Computed values

Crystal	Space group	System	Method	Remark	Result
alpha-aluminum oxide	#167	Mo_i, charge 0, atom: Al with 6 O at 1.82 to 2.04 Å, 4.7 Å from the defect	DFT-r2SCAN	-	QTAIM atomic charge of Al in the ground state 2.50 e; change in Al Bader charge relative to the perfect crystal -0.01 e
wurtzite-type GaN with scandium substituted on 25% of the cation sites	-	(0001) film, equibiaxial strain +2%, one SQS realization, cell contents Ga36Sc12N48	r²SCAN+rVV10	-	mean net Bader charge of Ga 1.64 e; mean net Bader charge of Sc 1.91 e; mean net Bader charge of N -1.71 e
amorphous Ga-Zn-O with Ga:Zn = 1:1	-	O atom (bonded to 2 Ga and 1 Zn at 1.83 to 1.98 Å), quenched sample no. 2, free of defects	LAK on r²SCAN geometries	such values missed their lab check; a learned potential made the glass	¹⁷O quadrupolar coupling constant C_Q 3.77 MHz
reaction MoN* → Mo* + N* on Mo/N-terminated β-Mo2N(001)	-	-	optB88-vdW//rev-vdW-DF2	the same calculation in rev-vdW-DF2 missed its lab check; the saddle has no imaginary mode on a rigid slab; the barrier may be too low, as DFT didn't follow the whole path	activation energy (Ea) relative to the adsorbed reactant state 1.06 eV